Computed values

At the GGA-PBEsol level, tetragonal Fe$_2$CuPt (P4/mmm) shows a cell volume per atom of 12.4 Å³/atom.
At the DFT-LDA level, rhombohedral LiLuTe$_2$ (R$\bar{3}$m) shows a cell volume per atom of 25.8 Å³/atom.
At the PET-OMat-S (machine-learned potential) level, tetragonal LaCo$_2$BSi (I4mm) shows a cell volume per atom of 15.0 Å³/atom.
According to GGA-PBEsol, orthorhombic TiNiSi$_2$ (Pmn2$_1$) has a cell volume per atom of 12.7 Å³/atom.